Computed values

| Crystal | Space group | Case | Theory | Remark | Electron effective mass [m₀] |
|---|---|---|---|---|---|
| C₄H₄Cl₂HgN₂O | P2₁/c | at 1.5 GPa | r2SCAN+rVV10 | - | 1.88 |
| tetragonal perovskite NbKO₃ | - | +3.6% shear strain between [110] and [001] | WC | doubtful: the cells may differ in a second way, such as a distortion that only some of them made, so their differences needn't come from the stated change | 0.53 |